Compound  Symmetry  Functional  Formation energy [eV/atom]
TaNbC2  P-6m2  r2SCAN meta-GGA  -0.55